With PET-OMAD-S (machine-learned potential), we obtain for Na2TiWO6 (space group R3) (remark: without LO-TO splitting) an ω_max(Γ) of 919 1/cm.
Calculations on Rh1 Ru3 (space group P-6m2) ((0001) biaxial strain, ε = -1.5%) with DFT-PBEsol (remark: without LO-TO splitting) yield an ω_max(Γ) of 270 1/cm.
Calculations on Nb1 O6 Sc1 Sr2 (space group Amm2) with MACE-MPA-0 (machine-learned potential) (remark: without LO-TO splitting) yield an ω_max(Γ) of 764 1/cm.
With SevenNet-l3i5 (machine-learned potential), we obtain for Ni1 Ru1 (space group P4/mmm) (keeping the NiFe lattice) (remark: without LO-TO splitting) an ω_max(Γ) of 339 1/cm.
With MACE-MPA-0 (machine-learned potential), we obtain for Cd2MnZnTe4 (space group Cm) (remark: without LO-TO splitting) an ω_max(Γ) of 172 1/cm.
Calculations on ScInGa2O6 (space group R3) with DFT-PBEsol (remark: without LO-TO splitting) yield an ω_max(Γ) of 649 1/cm.
With GFN1-xTB (tight binding), we obtain for Ga6 N5 P1 (space group P3m1) (remark: without LO-TO splitting) an ω_max(Γ) of 471 1/cm.
With DFT-PBE, we obtain for Ge1 N4 Si2 (space group Imma) ((001) biaxial strain, ε = -0.8%) (remark: without LO-TO splitting) an ω_max(Γ) of 895 1/cm.